Simulation summary

thermal ALD of NiSi with an allylcyclopentadienylnickel half-cycle followed by a SiH₃Cl half-cycle on Ni/Si-terminated NiSi(010), axis setting b < a < c, doses: 10 Pa for 2 s then 100 Pa for 10 s, with 5 s purges | a mean-field microkinetic model on optB88-vdW//rev-vdW-DF2 (worse than guessing on published processes) (remark: this model missed its lab check; growth from the precursor alone may be false; the precursor already loosens a ligand as it lands; the model has no sink for the precursor's carbon, so any that stays limits growth; some by-products' volatility is assumed; saturation is unsure, as dense layers rebuild the surface; no growth of NiSi, with solid SiC favoured; that may be false, as this functional puts deposition too far uphill; a gap in growth may be false, as a full layer can jam in the model) | net Ni deposition per ALD cycle at 200 °C: 0.13 atoms/nm² | net Si deposition per ALD cycle at 200 °C: 0.25 atoms/nm² | net Ni deposition per ALD cycle at 400 °C: 0.00 atoms/nm² | net Si deposition per ALD cycle at 400 °C: 0.00 atoms/nm²
thermal ALD of Ni on Ni(111) using Ni(CH₂CHCH₂)₂ and H₂, doses: 10 Pa for 2 s then 100 Pa for 10 s, with 5 s purges | a mean-field microkinetic model on rev-vdW-DF2 (worse than guessing on published processes) (remark: this model missed its lab check; the model has no sink for the precursor's carbon, so any that stays limits growth; by-products leave only because the model's crowding weakens their binding; unlimited, CVD-like growth from an endless supply of gas, with solid C favoured) | net Ni deposition per ALD cycle at 300 °C: 3.6 atoms/nm² | net Ni deposition per ALD cycle at 400 °C: 9.5 atoms/nm²